crystal; case; functional; remark; result
a Ga dangling bond (backed by three N) with Si in place of the Ga near the interface of SiO2 on the polar faces of Al0.25Ga0.75N; 0.5 Å into the Al0.25Ga0.75N from interface 1, the metal face, (0001), of Al0.25Ga0.75N against SiO2; DFT-HSE06; "one site in one model; this method missed its lab check"; isotropic Ga-69 hyperfine coupling constant of the atom with the largest spin density, charge state -1 4548.9 MHz
near-interface In vacancy in Al₂O₃/In₀.₅Ga₀.₅As(110); d = 2.6 Å from interface 2 into In₀.₅Ga₀.₅As, bottom (110) face of In₀.₅Ga₀.₅As facing Al₂O₃, 4-fold As coordination; DFT-HSE06; "one site in one model; the carrier is trapped on other atoms nearby; the defect moves or rebonds away from this site; this method missed its lab check"; isotropic Ga-69 hyperfine coupling constant of the atom with the largest spin density, charge state -2 1174.8 MHz
gallium on the aluminum site near the Al₂O₃/GaN(0001) interface; GaN(0001)/a-Al₂O₃, Ga face, interface 1, 4.8 Å into a-Al₂O₃, site coordinated by 4 O; DFT-HSE06; "one site in one model; this method missed its lab check"; isotropic Ga-69 hyperfine coupling constant of the atom with the largest spin density, charge state -1 5187.3 MHz
an As vacancy near the interface of HfO2 on GaAs(110); 5.0 Å into the GaAs from interface 1, the upper (110) face of GaAs against HfO2, at a site bonded to 4 Ga; DFT-HSE06; "one site in one model; this method missed its lab check"; isotropic Ga-69 hyperfine coupling constant of the atom with the largest spin density, charge state +2 896.3 MHz
N vacancy near the interface of pseudomorphic Al₀.₅Ga₀.₅N on GaN(0001); 4.1 Å into Al₀.₅Ga₀.₅N from interface 2, N-face (000-1) GaN against Al₀.₅Ga₀.₅N, site bonded to 2 Al + 2 Ga; DFT-HSE06; "one site in one model; this method missed its lab check"; isotropic Ga-69 hyperfine coupling constant of the atom with the largest spin density, charge state +2 103.9 MHz
near-interface N vacancy in HfO₂/GaN(0001); 4.1 Å deep in GaN from interface 1, the Ga-polar (0001) face of GaN in contact with HfO₂, 4-fold Ga coordinated; DFT-HSE06; "one site in one model; this method missed its lab check"; isotropic Ga-69 hyperfine coupling constant of the atom with the largest spin density, charge state +2 120.3 MHz
Ga-for-As substitution near the interface of pseudomorphic In₀.₅Ga₀.₅As on InP(001); z = 3.8 Å into In₀.₅Ga₀.₅As, with z = 0 at interface 1, site surrounded by 2 Ga and 2 In nearest neighbours; DFT-HSE06; "one site in one model; this method missed its lab check"; isotropic Ga-69 hyperfine coupling constant of the atom with the largest spin density, charge state -1 -9.9 MHz